DFT results

compound  system  method  remark  ¹⁷O QCC (C_Q) [MHz]  asymmetry η$_{Q}$ of the quadrupole coupling tensor
low-density amorphous InGaZnO$_{4}$ (5.24 g/cm³)  O atom (bonded to 1 In, 1 Ga and 2 Zn; 2.57 Å from the defect) at interstitial H (charge -1; as H on metal; nearest metals Ga at 1.5 Å, Zn at 2.7 Å, Ga at 2.8 Å, Ga at 3.0 Å and In at 3.0 Å)  DFT-r2SCAN  such values missed their lab check; a learned potential made the glass; usually not the lowest form at this charge  -3.89  0.48